Computed values

| Compound | Case | Method | Remark | top harmonic frequency among the H vibrations [cm-1] | Bader charge of H [e] |
|---|---|---|---|---|---|
| H-occupied O vacancy in amorphous In-Hf oxide with In:Hf = 5:1 | charge state +1, H–In bond lengths 2.03, 2.13 and 2.16 Å, nearest H–O distance 2.51 Å | r2SCAN | a learned potential made the glass; this method's wavenumbers just missed their lab check | 1117 | -0.49 |
| amorphous indium gallium oxide (In:Ga = 3:1 in atomic ratio) with interstitial hydrogen | q = -1, d(H–In) = 1.81 Å, 2.35 Å, d_min(H···O) = 2.60 Å | r2SCAN | a learned potential made the glass; this method's wavenumbers just missed their lab check | 1479 | -0.43 |